Calculated properties

r²SCAN with HSE06 band edges run on tetragonal perovskite lead titanate, bismuth at the titanium position, μi = μi(pure element) for every species (remark: not converged with the cell's size; not checked against measurements) finished: formation energy ΔEf with the Fermi level at the center of the bandgap = 7.41 eV, most stable charge state with the Fermi level at midgap = -1 e
r2SCAN run on Ta at a Σ = 5 (001) twist boundary in fcc Cu, one solute per 0.64 nm² of boundary area (remark: this method missed its lab check) finished: ΔE_seg for the most stable segregation site, bulk Cu substitutional reference (negative = attractive) = -0.49 eV
HSE06 (partly with r²SCAN force constants) + T-matrix run on c-indium oxide, germanium at the indium position, +1 charge state, on the S₆ indium site (remark: not checked against measurements; the defect's scattering is probably a little low; a charged defect's resonance can depend on the cell's size) finished: frequency of the lowest phonon-scattering resonance, sharp or broad, determined from scattering phase shifts = 4.0 THz
PBEsol run on interstitial B at the WSi₂(110)/TaN(0001) coincidence interface (tetragonal WSi₂, Ta-terminated WC-type TaN), Γ = 1/0.71 atoms/nm², 4:9 interface supercell, twisted by 0.2°, TaN lattice strained 3.1% and 2.3% (remark: the same calculation in r2SCAN missed its lab check; an idealized interface, with no sites tried inside the TaN; the conductor would break within itself first) finished: ΔW_sep per solute atom (Rice-Wang), solute on the TaN fracture surface, negative for embrittlement = -0.34 eV
r²SCAN+rVV10 run on CoCp2 adsorbed on Ge(100)-(2×1), with one Cl on each dimer atom, 0.78 intact molecules per nm² (remark: not checked against measurements; the gap nearly closes, so it's sensitive to the cell and method) finished: E_ads (negative for stable adsorption) = -1.08 eV
r²SCAN molecular dynamics run on initially bare Mo(110), then modified (added N: 10.7 per nm²), recoil ejection of N from the surface, kick along the outward normal to the N atom, which has 3 N-Mo bonds to the surface and lies 0.33 Å below the highest atom, 0.84 nm² cell at 0 K, one trajectory after a recoil of 10.2 eV finished: F_restoring on N at t = 4.63 fs = 3.32 eV/Å, F_restoring on N at t = 9.69 fs = 3.87 eV/Å, F_restoring on N at t = 14.42 fs = 3.21 eV/Å, F_restoring on N at t = 20.76 fs = 2.34 eV/Å, F_restoring on N at t = 27.67 fs = 2.22 eV/Å, F_restoring on N at t = 36.48 fs = 1.86 eV/Å
ωB97X-D3(BJ) run on gas-phase silylation NbCp(CO)4 + SiH4 → Nb(SiH3)(CO)4 + CpH finished: internuclear separation of the reacting Nb–C bond in the first reactant = 2.38 Å, Mayer bond index for the Nb-C bond that reacts in the first reactant = 1.92, q(Nb) (Hirshfeld, reactant 1) = 0.33 e, second reactant's reacting H–Si bond length = 1.48 Å, second-reactant Mayer bond order for the H–Si bond that undergoes reaction = 0.96
DD-PBE0 on HSE06 geometries run on m-zirconia, complex formed by chlorine at the oxygen position and scandium at the zirconium position, charge +1, spin 1/2, on the O site with 3 Zr at a mean 2.09 Å, about C1 symmetry, nucleus: Zr with 7 O at 2.04 to 2.27 Å, 2.18 Å from the atom with the most spin (remark: this charge is never the stable one; the isotropic part is numerically unsure by about 3 MHz; the isotropic part lacks core polarization) finished: isotropic component of the ⁹¹Zr hyperfine tensor = 8.12 MHz
rev-vdW-DF2 run on SiHCl₂ adsorbate on the Si termination of CoSi₂(111) with an existing PF₃ adlayer (1.8 PF₃ nm⁻²), in-plane cell area 1.12 nm² finished: closest Si(ads)–Co(surf) contact = 2.31 Å, nearest-neighbour distance from adsorbate Si to surface Si = 2.86 Å, Cl–Si bond distance in the adsorbate = 2.11 Å, Si–H bond distance in the adsorbate = 1.50 Å
HSE06 run on diamond cubic Si (Fd-3m), Au on Si's site next to interstitial vanadium (V, which isn't a vacancy), charge +1, spin 1/2, about C2v symmetry (remark: the ground state is unsure; may be spin-contaminated) finished: net unpaired spin on all gold atoms combined = -0.28 electrons, net unpaired spin on all silicon atoms combined = -0.96 electrons, net unpaired spin on all vanadium atoms combined = 2.25 electrons
LAK on r²SCAN geometries run on a-InGaO (In:Ga = 1:5), O atom (bonded to 3 Ga; 3.74 Å from the defect) at interstitial H (charge +1; as a hydroxyl; nearest metals Ga at 2.3 Å, Ga at 2.5 Å, Ga at 2.6 Å, Ga at 2.7 Å and Ga at 2.9 Å) (remark: such values missed their lab check; a learned potential made the glass) finished: ¹⁷O quadrupole coupling C_Q (eQV_zz/h) = 3.02 MHz
G0W0@ωB97X-D3(BJ)//ωB97X-D3(BJ) run on gaseous AsEt3, name: triethylarsine finished: binding energy of occupied level 1 counted down from the HOMO, degenerate levels counted once = 8.5 eV, binding energy of occupied level 2 counted down from the HOMO, degenerate levels counted once = 10.3 eV, binding energy of occupied level 3 counted down from the HOMO, degenerate levels counted once = 12.4 eV, binding energy of occupied level 4 counted down from the HOMO, degenerate levels counted once = 12.9 eV, binding energy of occupied level 5 counted down from the HOMO, degenerate levels counted once = 13.0 eV, binding energy of occupied level 6 counted down from the HOMO, degenerate levels counted once = 13.9 eV